{"formula": "Zr2O", "sg": "P4_2/mnm, tetragonal", "case": "(001) slab, 9.8 Å thick", "xc": "HSE12s", "calculated E_gap [eV]": 0.00}